Computed values

[r2SCAN+rVV10] PdSe2O5 [C2/c], (310) face, Se (out of SeO2) termination above 2 O, O, 2 O (out of SeO2) and Pd2Se2: average surface stress (fxx + fyy)/2 (positive in tension) = 0.1 N/m
[r2SCAN] La3Cu4P4O2 [I4/mmm], (107) surface, ending in Cu over O: average surface stress (fxx + fyy)/2 (positive in tension) = 1.0 N/m
[r2SCAN+U] LiVO(PO4) [Pnma], (001) surface, ending in half a plane of O over V, O, P, Li2O4, P, O, V and 4 O: average surface stress (fxx + fyy)/2 (positive in tension) = 0.9 N/m
[r2SCAN+U] FeSnF6 [P-1], (110) face, F termination above 2 F: average surface stress (fxx + fyy)/2 (positive in tension) = 0.2 N/m
[r2SCAN] LiUN2 [I41/amd], (103) face, Li termination above a half layer of N and N: average surface stress (fxx + fyy)/2 (positive in tension) = 1.3 N/m
[r2SCAN] α-molybdenum disilicide, (001) face, Si termination above Mo: average surface stress (fxx + fyy)/2 (positive in tension) = 0.0 N/m
[r2SCAN+rVV10] Pb6Se5 [C2/m], (010) face, a half layer of Pb2Se termination above 2 Pb: average surface stress (fxx + fyy)/2 (positive in tension) = 0.0 N/m
[r2SCAN] calciborite (calcium metaborate), (110) face, Ca termination above O: average surface stress (fxx + fyy)/2 (positive in tension) = 0.5 N/m
[r2SCAN] Zr5Al4 [P63/mcm], (10-10) face, Al termination above Zr: average surface stress (fxx + fyy)/2 (positive in tension) = 1.4 N/m
[r2SCAN] FeNi4 [I4/m], (110) face, Ni termination above Ni and Fe: average surface stress (fxx + fyy)/2 (positive in tension) = 1.7 N/m
[r2SCAN] marcasite-type cobalt diarsenide, (001) face, CoAs2 termination above CoAs2: average surface stress (fxx + fyy)/2 (positive in tension) = -0.3 N/m
[r2SCAN] Cu2TiS3 [C2/m], (40-1) face, CuS termination above S: average surface stress (fxx + fyy)/2 (positive in tension) = 0.2 N/m
[r2SCAN] Sr3Tl5 [Cmcm], (110) face, Tl termination above Sr: average surface stress (fxx + fyy)/2 (positive in tension) = 0.2 N/m
[r2SCAN] Co5Ni4 [I4/mmm], (301) face, Co5Ni4 termination above Co5Ni4: average surface stress (fxx + fyy)/2 (positive in tension) = 2.2 N/m
[r2SCAN] LaPt2B [P6222], (0001) face, a half layer of B termination above LaPt2: average surface stress (fxx + fyy)/2 (positive in tension) = 0.4 N/m
[r2SCAN] α-ZrPt, (021) face, Pt termination above Zr: average surface stress (fxx + fyy)/2 (positive in tension) = 0.7 N/m